Computed values

Crystal & System & Method & Remark & Result \\
\hline
a-SiO2 (4.1 OH/nm²) & N atom (in C2H6NSn; bonded to 2 C and Sn) of the adsorbed product of the step O-H* + (O)2Sn(NMe2)2* → (O)3Sn(NMe2)* + HNMe2 (earlier: Sn(NMe2)4 binds at O-H and loses NMe2 as HNMe2, then the grafted group loses NMe2 as HNMe2 to another O-H), surface coverage 0.69 nm⁻² & r2SCAN+rVV10 & one small patch, and a learned potential made the glass; the surface is metastable, as it has a lower form; the product may have lower forms & length of the N–C bond 1.46 angstrom; length of the N–Sn bond 1.99 angstrom; z − z(top heavy atom of the adsorbate-free surface) 1.9 angstrom \\
F-terminated m-HfO2(-111) (18.3 F nm⁻²) & N atom (bonded to 2 C, and to Hf of the surface) of intact adsorbed pyridine, surface coverage 0.76 nm⁻² & r2SCAN+rVV10 & the surface is metastable, as it has a lower form; a bond of the surface opens & length of the N–C bond 1.34 angstrom; N–Hf bond length to the surface 2.39 angstrom; z − z(top heavy atom of the adsorbate-free surface) 0.2 angstrom \\